Calculated properties

DFT (r2SCAN) predicts that a neutral Nb vacancy (10-fold site) in Nb4Sn3 [I4/mmm] (35-atom cell, Nb-rich) has a defect formation energy of 1.96 eV. DFT (LDA) gives Zr6AlGa2N3 [No. 12] a calculated band gap of 0.00 eV. DFT (LDA) predicts that I_Te in ordered YTe0.5Se0.5 [No. 99] (on 1 of 8 sublattice sites) (remark: doubtful: it includes the strain energy of another functional's geometry) has a substitution energy of 0.78 eV. rev-vdW-DF2 gives Zr_Ta (16-fold site) in Ta (tantalum metal) [No. 194] (on 1 of 36 sublattice sites) (remark: doubtful: it includes the strain energy of another functional's geometry) a substitution energy of -0.02 eV.